Calculated properties

Y3LaTe4O4 (C2) by r2SCAN => formation energy -2.53 eV/atom
In4Ti5, (110)-oriented film, thickness of about 7 Å, with substitution of the outermost In by Pb by SCAN+rVV10 => work function 4.35 eV
Ga3MnY2 (P6_3/mmc) by PBEsol => V/N 18.3 Å^3/atom
Pt3Al (I4/mcm), Ti substituting for Al, 1 in 8 by r2SCAN => unit-cell parameter a 5.495 Å, c 7.830 Å, mean dopant–neighbour distance over the 12 closest atoms 2.754 Å, relative variation of the volume per atom 0.158 %
Mg5Rh6Sn (Cmmm), (010) surface, 19.7 Å film by HSE06 (remark: doubtful: it includes the strain energy of another functional's geometry) => surface energy σ 1.73 J/m2
Ni2LaMgAs2 (C2/m), lead-for-magnesium substitution, substituted fraction x = 1/4 by HSE06 (remark: doubtful: it includes the strain energy of another functional's geometry) => substitutional energy 3.01 eV
RhRuZr2 (Amm2) by PBEsol => density of states N(E) averaged over approximately EF ± 0.4 eV 0.515 states/eV per atom, VRH shear modulus G 58.93 GPa, E_VRH 159.7 GPa, maximum phonon frequency at Γ (simulation cell) 239.8 cm^-1, Poisson's ratio νH in the Hill approximation 0.355, polycrystalline longitudinal sound velocity 5.332 km/s
Mg3Pt12Bi (P4/mmm), neutral Pt vacancy (site 5 of 5), 32-atom cell, from the pure elements by r2SCAN+D3(BJ)+SOC (remark: doubtful: it includes the strain energy of another functional's geometry) => defect formation enthalpy ΔHf 0.91 eV
WMoS4, neutral Mo vacancy in a sheet, 24-atom cell by SCAN+rVV10 => ionisation energy 5.95 eV
Ni2PtFe2 (P4mm) by PBEsol+DMFT => long-time d-shell moment in the paramagnet (maximum over sites) 2.433 μB, max. instantaneous d moment 2.719 μB
BaTa2O6 (C2/m), (110) surface, 14.3 Å film by SG4 => ionisation energy 6.40 eV
MgHg3Se2Te2 (Pmm2), neutral Te-on-Hg antisite (next to 4 Se), 32-atom cell, from the pure elements by PBEsol => defect formation enthalpy ΔHf 1.39 eV
Cu9NiPt2 (P-3m1), (0001) slab, thickness t = 6.3 Å by HSE06 (remark: doubtful: it includes the strain energy of another functional's geometry) => surface energy σ 1.33 J/m2
RbCo3O6, (010) film, about 13 Å thick (on the ordered crystal's own axes) by LDA => total magnetic moment per atom 0.33 Bohr magnetons per atom
ordered LaAs0.8Sb0.2 (Immm), tellurium-for-arsenic substitution (site 1 of 2), substituted fraction x = 1/12 by PBEsol (remark: doubtful: it relaxed to a cell whose proportions differ from the given one's by over 8%) => substitutional energy -0.75 eV
Pd4RuSc5 (P4/mmm), (110) slab, thickness t = 6.9 Å by HSE03 (remark: doubtful: it includes the strain energy of another functional's geometry) => surface energy σ 1.47 J/m2